| formula | system | functional | remark | result |
|---|---|---|---|---|
| sodium–gold neutral-atom pair in isolation | lowest electronic state found, relative to the separate atoms | scalar-relativistic PBE0 | not checked against measurements | pair potential V(r) at r = 2 Å -0.647 eV; pair potential V(r) at r = 2.2 Å -1.742 eV |
| beryllium–zirconium neutral-atom pair in isolation | lowest electronic state found, relative to the separate atoms | scalar-relativistic ωB97M-V | not checked against measurements | pair potential V(r) at r = 0.35 Å 995.5 eV; pair potential V(r) at r = 0.4 Å 708.9 eV; pair potential V(r) at r = 0.45 Å 514.5 eV; pair potential V(r) at r = 0.5 Å 381.4 eV; pair potential V(r) at r = 0.6 Å 222.7 eV; pair potential V(r) at r = 0.7 Å 137.7 eV |
| gallium–indium neutral-atom pair in isolation | lowest electronic state found, relative to the separate atoms | scalar-relativistic ωB97M-V | not checked against measurements | pair potential V(r) at r = 0.3 Å 9354.5 eV; pair potential V(r) at r = 0.35 Å 6267.6 eV; pair potential V(r) at r = 0.4 Å 4401.8 eV; pair potential V(r) at r = 0.45 Å 3148.0 eV; pair potential V(r) at r = 0.5 Å 2238.1 eV; pair potential V(r) at r = 0.6 Å 1206.5 eV |
| an isolated pair of neutral O and K atoms | lowest electronic state found, relative to the separate atoms | scalar-relativistic PBE0 | not checked against measurements | pair potential V(r) at r = 0.35 Å 996.8 eV; pair potential V(r) at r = 0.4 Å 725.4 eV; pair potential V(r) at r = 0.45 Å 546.2 eV; pair potential V(r) at r = 0.5 Å 417.2 eV; pair potential V(r) at r = 0.6 Å 236.9 eV; pair potential V(r) at r = 0.7 Å 131.9 eV |
| phosphorus–lanthanum neutral-atom pair in isolation | lowest electronic state found, relative to the separate atoms | scalar-relativistic CCSD(T) | not checked against measurements | pair potential V(r) at r = 0.5 Å 1496.6 eV; pair potential V(r) at r = 0.6 Å 875.6 eV; pair potential V(r) at r = 0.7 Å 526.9 eV; pair potential V(r) at r = 0.8 Å 337.3 eV; pair potential V(r) at r = 0.9 Å 229.9 eV; pair potential V(r) at r = 1 Å 158.8 eV |
| palladium–lanthanum neutral-atom pair in isolation | lowest electronic state found, relative to the separate atoms | scalar-relativistic Hartree-Fock | not checked against measurements | pair potential V(r) at r = 1.4 Å 40.69 eV; pair potential V(r) at r = 1.5 Å 25.21 eV; pair potential V(r) at r = 1.6 Å 15.36 eV; pair potential V(r) at r = 1.8 Å 5.280 eV; pair potential V(r) at r = 2 Å 1.368 eV; pair potential V(r) at r = 2.2 Å -0.135 eV |
| magnesium–palladium neutral-atom pair in isolation | lowest electronic state found, relative to the separate atoms | scalar-relativistic Hartree-Fock | not checked against measurements | pair potential V(r) at r = 1.8 Å 2.102 eV; pair potential V(r) at r = 2 Å 0.435 eV; pair potential V(r) at r = 2.2 Å -0.210 eV |
| isolated Ir⁰–Ir⁰ atom pair | lowest electronic state found, relative to the separate atoms | scalar-relativistic Hartree-Fock | not checked against measurements | pair potential V(r) at r = 0.45 Å 7778.0 eV; pair potential V(r) at r = 0.5 Å 5432.3 eV; pair potential V(r) at r = 0.6 Å 2766.4 eV; pair potential V(r) at r = 0.7 Å 1524.0 eV; pair potential V(r) at r = 0.8 Å 875.5 eV; pair potential V(r) at r = 0.9 Å 516.4 eV |
| isolated Y⁰–Y⁰ atom pair | lowest electronic state found, relative to the separate atoms | scalar-relativistic MP2 | not checked against measurements | pair potential V(r) at r = 0.3 Å 9502.3 eV; pair potential V(r) at r = 0.5 Å 2326.8 eV; pair potential V(r) at r = 0.6 Å 1266.5 eV; pair potential V(r) at r = 0.7 Å 757.4 eV; pair potential V(r) at r = 0.8 Å 481.3 eV; pair potential V(r) at r = 0.9 Å 313.1 eV |
| an isolated pair of neutral Ge and Ta atoms | lowest electronic state found, relative to the separate atoms | scalar-relativistic PBE0 | not checked against measurements; lacks spin-orbit coupling, which matters here | pair potential V(r) at r = 1 Å 176.1 eV; pair potential V(r) at r = 1.1 Å 110.9 eV; pair potential V(r) at r = 1.2 Å 70.26 eV; pair potential V(r) at r = 1.3 Å 44.74 eV; pair potential V(r) at r = 1.4 Å 28.52 eV; pair potential V(r) at r = 1.5 Å 17.86 eV |
| germanium–xenon neutral-atom pair in isolation | lowest electronic state found, relative to the separate atoms | scalar-relativistic PBE0 | not checked against measurements | pair potential V(r) at r = 1.3 Å 62.72 eV; pair potential V(r) at r = 1.4 Å 43.62 eV; pair potential V(r) at r = 1.5 Å 30.36 eV; pair potential V(r) at r = 1.6 Å 21.09 eV; pair potential V(r) at r = 1.8 Å 10.06 eV; pair potential V(r) at r = 2 Å 4.666 eV |
| an isolated pair of neutral N and Ni atoms | lowest electronic state found, relative to the separate atoms | scalar-relativistic PBE0 | not checked against measurements | pair potential V(r) at r = 0.9 Å 33.05 eV; pair potential V(r) at r = 1 Å 17.96 eV; pair potential V(r) at r = 1.1 Å 8.799 eV; pair potential V(r) at r = 1.2 Å 3.328 eV; pair potential V(r) at r = 1.3 Å 0.232 eV; pair potential V(r) at r = 1.4 Å -1.362 eV |
| cobalt–hafnium neutral-atom pair in isolation | lowest electronic state found, relative to the separate atoms | scalar-relativistic ωB97M-V | not checked against measurements | pair potential V(r) at r = 0.7 Å 679.2 eV; pair potential V(r) at r = 0.8 Å 373.8 eV; pair potential V(r) at r = 0.9 Å 212.1 eV |
| strontium–tin neutral-atom pair in isolation | lowest electronic state found, relative to the separate atoms | scalar-relativistic Hartree-Fock | not checked against measurements | pair potential V(r) at r = 1.3 Å 76.81 eV; pair potential V(r) at r = 1.4 Å 54.23 eV; pair potential V(r) at r = 1.5 Å 38.54 eV; pair potential V(r) at r = 1.6 Å 27.60 eV; pair potential V(r) at r = 1.8 Å 14.62 eV; pair potential V(r) at r = 2 Å 8.012 eV |
| nitrogen–chromium neutral-atom pair in isolation | lowest electronic state found, relative to the separate atoms | scalar-relativistic Hartree-Fock | not checked against measurements | pair potential V(r) at r = 0.35 Å 1005.6 eV; pair potential V(r) at r = 0.4 Å 726.7 eV; pair potential V(r) at r = 0.45 Å 534.0 eV; pair potential V(r) at r = 0.5 Å 391.6 eV; pair potential V(r) at r = 0.6 Å 210.0 eV; pair potential V(r) at r = 0.7 Å 112.9 eV |
| lithium–scandium neutral-atom pair in isolation | lowest electronic state found, relative to the separate atoms | scalar-relativistic MP2 | not checked against measurements | pair potential V(r) at r = 1.3 Å 6.848 eV; pair potential V(r) at r = 1.4 Å 4.965 eV; pair potential V(r) at r = 1.5 Å 3.726 eV; pair potential V(r) at r = 1.6 Å 2.873 eV; pair potential V(r) at r = 1.8 Å 1.767 eV; pair potential V(r) at r = 2 Å 1.082 eV |
| nitrogen–antimony neutral-atom pair in isolation | lowest electronic state found, relative to the separate atoms | scalar-relativistic Hartree-Fock | not checked against measurements | pair potential V(r) at r = 0.15 Å 11647.0 eV; pair potential V(r) at r = 0.2 Å 6765.8 eV; pair potential V(r) at r = 0.25 Å 4195.7 eV; pair potential V(r) at r = 0.3 Å 2756.0 eV; pair potential V(r) at r = 0.35 Å 1912.2 eV; pair potential V(r) at r = 0.4 Å 1384.1 eV |
| an isolated pair of neutral Y and W atoms | lowest electronic state found, relative to the separate atoms | scalar-relativistic PBE0 | not checked against measurements | pair potential V(r) at r = 0.8 Å 593.7 eV; pair potential V(r) at r = 0.9 Å 361.7 eV; pair potential V(r) at r = 1 Å 222.7 eV |
| fluorine–platinum neutral-atom pair in isolation | lowest electronic state found, relative to the separate atoms | scalar-relativistic PBE0 | not checked against measurements | pair potential V(r) at r = 0.6 Å 565.5 eV; pair potential V(r) at r = 0.7 Å 317.7 eV |
| iron–germanium neutral-atom pair in isolation | lowest electronic state found, relative to the separate atoms | scalar-relativistic r2SCAN | not checked against measurements | pair potential V(r) at r = 1.2 Å 36.49 eV; pair potential V(r) at r = 1.3 Å 21.91 eV; pair potential V(r) at r = 1.4 Å 12.83 eV; pair potential V(r) at r = 1.5 Å 7.073 eV; pair potential V(r) at r = 1.6 Å 3.394 eV; pair potential V(r) at r = 1.8 Å -0.595 eV |
| boron–bismuth neutral-atom pair in isolation | lowest electronic state found, relative to the separate atoms | scalar-relativistic ωB97M-V | not checked against measurements; lacks spin-orbit coupling, which matters here | pair potential V(r) at r = 0.8 Å 146.3 eV; pair potential V(r) at r = 0.9 Å 91.60 eV; pair potential V(r) at r = 1 Å 58.48 eV; pair potential V(r) at r = 1.1 Å 37.59 eV; pair potential V(r) at r = 1.2 Å 23.97 eV; pair potential V(r) at r = 1.3 Å 14.88 eV |
| lithium–copper neutral-atom pair in isolation | lowest electronic state found, relative to the separate atoms | scalar-relativistic ωB97M-V | not checked against measurements | pair potential V(r) at r = 0.3 Å 728.6 eV; pair potential V(r) at r = 0.35 Å 493.5 eV; pair potential V(r) at r = 0.4 Å 348.6 eV; pair potential V(r) at r = 0.45 Å 254.7 eV; pair potential V(r) at r = 0.5 Å 190.6 eV; pair potential V(r) at r = 0.6 Å 110.0 eV |
| carbon–silicon neutral-atom pair in isolation | lowest electronic state found, relative to the separate atoms | scalar-relativistic MP2 | not checked against measurements | pair potential V(r) at r = 0.07 Å 10890.5 eV; pair potential V(r) at r = 0.1 Å 6466.0 eV; pair potential V(r) at r = 0.125 Å 4543.3 eV; pair potential V(r) at r = 0.15 Å 3358.6 eV; pair potential V(r) at r = 0.2 Å 2040.2 eV; pair potential V(r) at r = 0.25 Å 1345.6 eV |
| molybdenum–xenon neutral-atom pair in isolation | lowest electronic state found, relative to the separate atoms | scalar-relativistic r2SCAN | not checked against measurements | pair potential V(r) at r = 0.35 Å 8658.1 eV; pair potential V(r) at r = 0.4 Å 5963.3 eV; pair potential V(r) at r = 0.45 Å 4298.1 eV; pair potential V(r) at r = 0.5 Å 3200.4 eV; pair potential V(r) at r = 0.6 Å 1839.9 eV; pair potential V(r) at r = 0.7 Å 1069.4 eV |